Computed values

Task: estimate the DFT-r2SCAN result for ordered BaAs1.5P1.5 (space group Cm).
Answer: volume 26.7 Å³/atom

Task: estimate the DFT-HSE06 result for intermetallic CoCu6Al (space group R-3m).
Answer: calculated VBM–CBM gap 0.00 eV

Task: estimate the DFT-PBEsol result for intermetallic CrCo4Ga3 (space group P4/mmm).
Answer: density of states N(E) averaged over approximately E_F ± 0.4 eV 0.719 states/eV per atom, G_VRH 75.75 GPa, VRH Young's modulus 202.8 GPa, second-order elastic constant C11 269.5 GPa, second-order elastic constant C12 164.7 GPa and second-order elastic constant C13 194.2 GPa

Q: What does optPBE-vdW give for a slab model of the (0001) surface of intermetallic Fe7Ni2 (~7 Å thick ({111} of the parent cubic lattice), outermost Fe replaced by Mn)?
A: The calculated VBM–CBM gap is 0.00 eV.